Calculated properties

wurtzite aluminum nitride [P6<sub>3</sub>mc], Ru in an interstitial position (Ru<sub>i</sub>) by r2SCAN with HSE06 band edges (remark: a lower state may be missing; an unsure finite-size correction) → zero phonon line (hole capture at charge +1) 3.49 eV, relaxation energy (hole capture at charge +1) 1.37 eV, mean phonon energy (hole capture at charge +1) 56 meV, classical barrier to nonradiative capture (hole capture at charge +1) 0.82 eV, emission width at 300 K (hole capture at charge +1) 0.73 eV
the gas-phase reaction NbF4(NHtBu) → NbF4 + NHtBu by ωB97M-V//PBE0-D3(BJ) (remark: not checked against measurements) → bond dissociation enthalpy at 298 K 318.0 kJ/mol, Gibbs energy of reaction at 298 K and 1 bar 260 kJ/mol, Gibbs energy of reaction at 500 K and 1 bar 219 kJ/mol, Gibbs energy of reaction at 700 K and 1 bar 177 kJ/mol